crystal  space group  system  method  remark  result
OVZr3  Cmcm  -  EV93  -  total magnetic moment per atom 0.42 Bohr magnetons per atom
BaCa3Pd  Pm-3m  neutral B interstitial, 40-atom cell, from the pure elements  PBEsol  -  ΔE_f 1.56 eV
PbPd4Sc4Sn  P4/m  -  HSEsol+SOC  -  density of electronic states g(E) within roughly 0.4 eV on either side of the Fermi level 0.384 states/eV per atom; formation energy referenced to the P4/mbm phases of Sc2Pd2Sn and Sc2Pd2Pb -0.951 meV atom⁻¹
ordered Hf0.75Zr0.25Co  R-3m  neutral antisite Co on the Zr sublattice, 32-atom cell, from the pure elements  r²SCAN  -  ΔE_f 1.39 eV
ZrAu2Ga  Fm-3m  Cu substituting for Au, 1 in 16  PET-OMat-S (machine-learned potential)  -  substitution energy 0.54 eV
Br6GeScTl  P312  substitutional Pb on the Tl site, 1 in 6  r2SCAN+rVV10  -  substitution energy 1.60 eV
HgS2Sn(1 0 0) surface  P-1  3.7 Å film  HISS  -  calculated VBM–CBM gap 0.00 eV
AgAuIn(1 1 0) surface  I4mm  4.5 Å film  HISS  doubtful: it includes the strain energy of another functional's geometry  surface energy per unit area 0.67 J/m2